Q: What does PBE0-D3(BJ)//ωB97X-D3(BJ) give for gaseous Co(tBu-dad)⁻ (quintet, anion of: (1,4-di-tert-butyl-1,4-diazabutadiene)cobalt) (remark: the triplet is spin-contaminated, so the true gap may differ much; a ground state's spin is unsure)?
A: The ΔE(quintet → triplet) excluding zero-point energy is 0.25 eV.

Q: What does r2SCAN-D4/SMD//B3LYP-D4 with no outer waters and a literature proton hydration energy give for the aqueous half-reaction [CoCl(H2O)5]²⁺ + e⁻ ⇌ [CoCl(H2O)5]⁺ (remark: the same calculation in ωB97M-V/SMD missed its lab check; the method's mean absolute error on like measurements is 0.26 V)?
A: The E° vs SHE is 1.63 V.

Task: estimate the GGA-PBEsol result for wurtzite GaN with Sr on 4.17% of the cation sites and Hf on 4.17% of the cation sites (stress-free, one quasi-random Ga44Sr2Hf2N48 cell) (remark: not checked against measurements).
Answer: kt² 2.4 %

Q: What does rev-vdW-DF2 give for an ordered monolayer of the alkyne C12H5F17 (R-C≡CH → RCC* + ½ H2, R = 1H,1H,2H,2H-perfluorodecyl) on bare Cu(111) (3.04 molecules per nm², 1 per cell)?
A: The number of gauche defects in the tails is 0 per cell, the average number of bonds between adsorbate and surface, N_b is 5 per molecule and the mean bonding distance between carbon in the molecule and copper in the surface is 2.19 Å.

Q: What does r²SCAN give for interstitial H in amorphous In-Ga-Zn-O with an In:Ga:Zn atomic ratio of 1:1:2 (charge -1, with H bonded to Ga at 1.72 Å, Zn at 2.18 Å, In at 2.18 Å, and 2.41 Å from the nearest O) (remark: a learned potential made the glass; this method's wavenumbers just missed their lab check)?
A: The highest harmonic wavenumber of H is 1376 1/cm and the Bader net charge on hydrogen is -0.49 e.

Q: What does r2SCAN + T-matrix and Boltzmann transport give for a vanadium substitutional on Hf in m-HfO2 (+1 charge state, 1 × 10²⁰ defects per cm³, excluding scattering by free carriers, isotropic average) (remark: this method missed its lab check on dopants that give free carriers; the defect's scattering is probably a little low; the host's anharmonic force constants fit less well than usual)?
A: The lattice thermal conductivity at 300 K with defect scattering from force-constant changes only is 10.3 W/m-K.

Task: estimate the PBE0-D3(BJ)/SMD//B3LYP-D4 result for Ge–Ge bond scission by HF2⁻ in water for the germanium model cluster GeH2(OH)–GeH3 (explicit solvation by 3 extra waters, 1 molar etchant, direct channel, not via an adduct) (remark: this method missed its lab check; the change with temperature is unreliable; the vibrations don't confirm a saddle; ωB97M-V's barriers for Ge and SiGe are far above those from measured etch rates).
Answer: per-bond log10 TST rate (rate in s⁻¹) for 1 M etchant at T = 80 °C -7.7

Task: estimate the rev-vdW-DF2 result for the band of the antisymmetric B-H stretch of BH2 bonded to Si (one mode per cell) at the reacting site after the step BH3(g) → BH2* + H* (at an adatom and the nearest rest atom (bare Si and bare Si)) on clean Si(111)-2×2 with adatoms (1.5 nm² cell) (remark: the product may have lower forms).
Answer: vibrational frequency in the harmonic approximation 2582 1/cm

Task: estimate the r²SCAN result for an O vacancy–S complex near the amorphous Al2O3/bixbyite In2O3(001) interface (within non-crystalline Al2O3, 0.1 Å from interface no. 1) (remark: one site in one model; includes a wider rearrangement of the stack; not checked against measurements).
Answer: binding energy E_b referenced to an isolated S atom, positive for a bound state, with the defect charge unchanged at +1 1.85 eV and binding energy E_b referenced to an isolated S atom, positive for a bound state, with the defect charge unchanged at 0 3.00 eV

Task: estimate the RPBE ΔSCF on r2SCAN+rVV10 geometries result for an F atom (bonded to C) of intact adsorbed CF on clean (010) face of orthorhombic NiSi (Pnma, shortest axis b) (areal coverage of 0.89 per square nanometer) (remark: its lab check passed, but had no case like this; the thin slab distorts; the surface is metastable, as it has a lower form; a bond of the surface opens).
Answer: F 1s binding energy (referenced to the Fermi level, calibrated to one measured line) 685.05 eV

Q: What does PBE0-D3(BJ)//ωB97X-D3(BJ) give for the gas-phase dissociative ionization e⁻ + Co(CO)(NO)(CNMe) → Co(NO)(CNMe) + CO⁺ + 2 e⁻ (CNMe: methyl isocyanide) (remark: not checked against measurements)?
A: The 0 K thermochemical threshold energy is 15.45 eV.

Q: What does harmonic transition-state theory on optB88-vdW//rev-vdW-DF2 give for the reaction cyclo[CH2CH2CH2CH2CH2CH]* → cyclo[CH2CH2CH2CH2CHCH]* + H* on Si-terminated hexagonal MoSi2(10-11) (remark: the same calculation in rev-vdW-DF2 missed its lab check on barriers)?
A: The lg(k_fwd/s⁻¹) at 200 °C is -1.0, the lg(k_fwd/s⁻¹) at 300 °C is 1.5, the lg(k_fwd/s⁻¹) at 400 °C is 3.3 and the log10(k_rev/s⁻¹) at 300 °C, per site at unit coverages is 0.4.

Task: estimate the B3LYP-D4/C-PCM result for the first intermediate in the aqueous cleavage of the Hf-O bond of Hf(OH)3-OY(OH)2(H2O) (a cluster model of doped or mixed HfO2) by HF2⁻ (3 further explicit waters, etchant at 1 mol/L, a path on which the metal first binds the new group; at this point: with the bond whole and a new group other than water on the metal).
Answer: d(Hf–O) for the bond to the leaving group 2.193 Å, Hf–F distance to the incoming group 2.052 Å and angle between the newly bound group and the leaving group at the reaction center 86 degrees

Q: What does transition-state theory on r2SCAN+rVV10 give for the reaction O-H* + Ru(tmm)(CO)3 → O-Ru(CO)3(tmm·H)* (Ru(tmm)(CO)3 = tricarbonyl(trimethylenemethane)ruthenium) at a full inhibitor layer of (3-aminopropyl)triethoxysilane (bound by APTES + H* → SiC7H18NO2* + C2H6O; 1.4 per nm²), less one molecule per cell, on non-crystalline SiO2 with 4.1 surface OH groups per square nanometer (surface cell area 1.45 nm², p = 10 Pa) (remark: not checked against measurements; from a constrained structure, not a true saddle; one patch of a glass that a learned potential made; the product can fall back, so it assumes a further step that takes 1 s; the slab has a lower form; with estimated vibrations)?
A: The log₁₀ of the net reaction rate per surface site (s⁻¹) at 150 °C, side reactions ignored is -8.6, the log₁₀ of the net reaction rate per surface site (s⁻¹) at 250 °C, side reactions ignored is -7.5 and the log₁₀ of the net reaction rate per surface site (s⁻¹) at 350 °C, side reactions ignored is -8.1.

Q: What does scalar-relativistic ωB97M-V give for the magnesium–molybdenum neutral-atom pair in isolation (CM-frame energies, classical scattering off the repulsive wall of the lowest electronic state found) (remark: not checked against measurements)?
A: The elastic momentum-transfer cross section Q_m at 100 eV is 3.67 Å², the elastic momentum-transfer cross section Q_m at 300 eV is 2.08 Å², the elastic momentum-transfer cross section Q_m at 1000 eV is 1.00 Å² and the elastic momentum-transfer cross section Q_m at 3000 eV is 0.474 Å².

Task: estimate the transition-state theory on ωB97M-V//r2SCAN+rVV10 with a CCSD(T) cluster correction result for the reaction N-H* + Si(nPr)Cl3 → N-Si(nPr)Cl2* + HCl (first ligand exchange) on β-Si3N4(0001) with 6.0 NH2 and 6.0 NH per nm² (1.50 nm² cell) (remark: r2SCAN+rVV10 missed its lab check on barriers).
Answer: log10 r (r in s⁻¹ per free site), from the gas phase at 1 Torr and 100 °C -1.9, log10 r (r in s⁻¹ per free site), from the gas phase at 1 Torr and 200 °C -1.7, log10 r (r in s⁻¹ per free site), from the gas phase at 1 Torr and 300 °C -1.6, log10 r (r in s⁻¹ per free site), from the gas phase at 1 Torr and 400 °C -1.4, log10 of the rate coefficient in s⁻¹ for crossing the barrier out of the adsorbed state at 100 °C 4.1 and log10 of the rate coefficient in s⁻¹ for crossing the barrier out of the adsorbed state at 200 °C 5.8